First-principles data

DFT (r2SCAN) gives Cu$_{12}$Mo (Im-3) a formation energy from the elements of 0.28 eV atom⁻¹.
hybrid DFT (HSE06) predicts that tetragonal LuCo2As2 (I4/mmm) has a formation energy from the elements of -0.66 eV atom⁻¹.
PET-OMat-S (machine-learned potential) gives Li3Ga (Fm-3m) a formation energy from the elements of -0.22 eV atom⁻¹.
revTPSS predicts that HfAg$_2$Rb$_2$Se$_4$ (C222) (remark: doubtful: it includes the strain energy of another functional's geometry) has a formation energy from the elements of -0.97 eV atom⁻¹.
SevenNet-0 (machine-learned potential) predicts that Y$_2$LaO$_4$ (Cmcm) has a formation energy from the elements of -3.26 eV atom⁻¹.
DFT (PBEsol) gives SrRu2Sn2 (I4/mmm) a formation energy from the elements of -0.21 eV atom⁻¹.
DFT (PBEsol) predicts that Bi$_4$Ni$_3$PdZr$_3$ (Pm) has a formation energy from the elements of -0.36 eV atom⁻¹.
optB88-vdW predicts that Sc$_3$YLi$_4$Te$_8$ (C2/m) has a formation energy from the elements of -1.26 eV atom⁻¹.
PET-MAD-S 1.6 (machine-learned potential) gives AlGa$_6$N$_3$As$_4$ (Imm2) a formation energy from the elements of -0.28 eV atom⁻¹.
DFT (PBEsol) gives Au$_7$Co$_3$ (C2/m) a formation energy from the elements of 0.22 eV atom⁻¹.
DFT (LDA) gives NbTlF$_8$ (Amm2) (remark: doubtful: it relaxed to a cell whose proportions differ from the given one's by over 8%) a formation energy from the elements of -2.71 eV atom⁻¹.
DFT (r2SCAN) predicts that infinite-layer CuCaO$_2$ has a formation energy from the elements of -2.02 eV atom⁻¹.